First-principles data

compound	space group	case	theory	remark	result
MoSi2	I4/mmm	C11b structure, in shear on (001) along [110], other stresses relaxed	PBEsol	-	true stress in shear at 1.4% strain 2.88 GPa; true stress in shear at 3.5% strain 7.20 GPa; true stress in shear at 7% strain 14.1 GPa; true stress in shear at 10.5% strain 20.4 GPa; true stress in shear at 14% strain 25.9 GPa; true stress in shear at 17.5% strain 30.7 GPa
gas-phase addition of BH3 to OsO4 to form OsH(O)3(BH2O)	-	-	PBE0-D3(BJ) on a saddle from the learned potential OrbMol-v2	not checked against measurements; DFT didn't confirm this saddle	relative electronic energy of the singlet TS for step 1 of 2 (separated reactants taken as zero) -1.4 kJ/mol
gaseous P(OEt)	-	name: ethoxophosphorus	binary-encounter-Bethe (BEB) theory on Hartree-Fock orbitals with an ωB97M-V threshold	not checked against measurements	electron-impact total ionization cross section (TICS) at 8 eV 0.000259 Å²; electron-impact total ionization cross section (TICS) at 10 eV 0.308 Å²; electron-impact total ionization cross section (TICS) at 12 eV 0.740 Å²; electron-impact total ionization cross section (TICS) at 15 eV 1.59 Å²; electron-impact total ionization cross section (TICS) at 20 eV 3.63 Å²; electron-impact total ionization cross section (TICS) at 30 eV 6.79 Å²
α-cristobalite SiO2(101) surface with 4.9 single silanol groups per nm²	-	C atom (in C4H9Cl2HfO; bonded to O and 3 C) of the adsorbed product of the step O-HfCl3* + tBuOH → O-HfCl2(OtBu)* + HCl (earlier: HfCl4 binds at O-H and loses Cl as HCl), areal coverage of 0.61 per square nanometer	HSE06 ΔSCF on r2SCAN+rVV10 geometries	its lab check passed, but had no case like this; the product may have lower forms	C 1s BE (vs. E_vac of the adsorbate-free surface, one-point calibration to experiment) 292.13 eV
single Co atom on freestanding 1T-PtSe2 monolayer with one Se vacancy in the top Se layer	-	at the highest point of the minimum-energy path through the sheet	r2SCAN+rVV10	-	out-of-plane position relative to the sheet centre plane 1.78 Å; Bader charge of Co 0.68 e; m_Hirshfeld(Co) 2.38 μB; total magnetisation 3 μB; nearest-neighbour Co–Se distance 2.32 Å; nearest-neighbour Co–Pt distance 2.37 Å
Si	-	Zr in an interstitial position, charge +1, spin 3/2, about Td symmetry, nucleus: Si with 4 Si at 2.35 to 2.36 Å, 8.06 Å from the atom with the most spin, mean of 24 alike	DD-PBE0 on HSE06 geometries	the isotropic part lacks core polarization	isotropic part of the ²⁹Si hyperfine tensor -2.40 MHz; axial spin-dipolar term b of the ²⁹Si A-tensor (A∥ = a_iso + 2b) -0.07 MHz
arsenic–technetium neutral-atom pair in isolation	-	lowest state found, E(AB) − E(A) − E(B)	scalar-relativistic LDA	not checked against measurements	interaction energy at a separation of 0.7 Å 647.6 eV; interaction energy at a separation of 0.8 Å 393.7 eV; interaction energy at a separation of 0.9 Å 247.4 eV; interaction energy at a separation of 1 Å 156.5 eV; interaction energy at a separation of 1.1 Å 98.56 eV; interaction energy at a separation of 1.2 Å 61.32 eV
gaseous GaH2Et	-	name: ethyldihydridogallium	ωB97M-V//ωB97X-D3(BJ)	-	Ga 4p character of the excess-electron orbital in the relaxed anion 74 %; Ga 4s character of the excess-electron orbital in the relaxed anion 11 %; H 1s character of the excess-electron orbital in the relaxed anion 7 %; portion of the geometry-optimised anion's extra-electron orbital falling outside the shells occupied in the free atoms 4 %; √⟨r²⟩ of the excess-electron orbital at the anion's equilibrium structure 2.2 Å
Sn–O bond-breaking reaction of HCl with the Sn(CH3)(OH)2-OSn(OH)2CH3 cluster (Sn-oxo photoresist model) in water	-	1 M pre-complexed etchant, +3 explicit H2O, new metal-ligand bond forms first	LC-ωPBE-D3(BJ)/SMD//B3LYP-D4	this method missed its lab check; includes the metal's uptake of water; the metal may hold too few waters; forms with a further bridge, which can be much lower, were left out	ΔG of the reactant complex vs. separated reactants (25 °C) -31.2 kJ/mol; ΔG‡(TS1) vs. separated reactants (Sn–Cl formation + H transfer, 25 °C) -3.3 kJ/mol; intermediate free energy referenced to the free reactants (bond not yet broken, entering group other than water bonded to the metal, 25 °C) -64.5 kJ/mol; ΔGPC relative to isolated reactants (T = 25 °C) -49.6 kJ/mol
amorphous In-Zn oxide (In:Zn = 5:1)	-	In atom (neighbours O at 2.12, 2.13, 2.16, 2.18 and 2.34 Å; H at 1.98 Å; nearest metal In at 3.16 Å; 1.98 Å from the defect) at interstitial H (charge -1; as H on metal; nearest metals In at 2.0 Å, In at 2.0 Å, In at 2.7 Å, In at 3.1 Å and In at 3.2 Å)	LAK on r2SCAN geometries	such values missed their lab check, which had only other elements; a learned potential made the glass; usually not the lowest form at this charge; includes a lasting rearrangement of the glass; the sign means little, as η is near 1	¹¹⁵In quadrupole coupling C_Q (eQV_zz/h) -145 MHz; EFG asymmetry parameter η 0.99
NbSi2	P6222, no. 180	O in an interstitial position	RPBE + defect scattering theory	not checked against measurements	orientationally averaged specific residual resistivity (dilute limit) 38.2 μΩ cm per at.%
second intermediate in the aqueous cleavage of the Si-N bond of Si(NH2)3-N(SiH3)2 (a cluster model of silicon nitride) by HF with acetic acid	-	3 further explicit waters, etchant at 1 mol/L, its parts already together, associative path; at this point: adduct	B3LYP-D4/C-PCM	-	d(Si–N) for the bond to the leaving group 1.747 Å; length of the new Si-F bond 1.714 Å; angle between the newly bound group and the leaving group at the reaction center 93 deg
polar orthorhombic (Pca21) ZrO2 with uncompensated vacancies on 1.56% of the O sites	-	(111) film at -2% biaxial strain, Zr32O63 cell, single domain, axis 1 the long one and 3 along the polarization as counted from fluorite	LDA	not checked against measurements	effective thin-film piezoelectric coefficient d33,f (substrate-clamped, along the surface normal) -3.22 pm/V
amorphous-phase InGaZnO4	-	Zn atom (with a share of the trapped electrons; neighbours O at 2.08, 2.15, 2.22 and 2.23 Å; nearest metal In at 2.56 Å; 4.61 Å from the defect) at interstitial H (charge -1; as a hydroxyl; nearest metals Ga at 2.3 Å, In at 2.4 Å, Ga at 2.4 Å, Ga at 2.6 Å and In at 3.0 Å)	HSE06 on r2SCAN geometries	such values missed their lab check; a learned potential made the glass; metals trap two of the electrons, and in HSE06 such forms are almost never as stable as charge +1; includes a lasting rearrangement of the glass	nuclear quadrupole coupling constant C_Q of ⁶⁷Zn -13.3 MHz; EFG asymmetry parameter η 0.05
Mo (110), bare	-	reaction [CH3O3S]* + MoCl5 → Cl* + [CH3O3S]MoCl4* at a full inhibitor layer of methanesulfonic acid (bound by MeSO3H → CH3SO3* + ½ H2; 5.9 per nm²), surface cell area 1.54 nm²	r2SCAN+rVV10	not checked against measurements; from a constrained structure, not a true saddle; includes a rearrangement of the surface; the top may be a constrained point on the way into the layer	energy of the transition state with respect to the separated reactants -0.50 eV
pristine (0001) facet of α-phase Al2O3	-	Al atom (in CH3Al; bonded to C, and to 3 O of the surface) of reacted AlMe3 (split into CH3Al (on O) and 2 × CH3 (on Al)), areal coverage of 0.73 per square nanometer	r2SCAN on r2SCAN+rVV10 geometries	other products may be lower	ground-state q_Bader(Al) 2.39 e; QTAIM charge of Al in the presence of the core hole, including the hole's charge 2.65 e; number of electrons gained by the adsorbate on core-hole formation from Bader analysis, which overestimates the charge transfer 0.31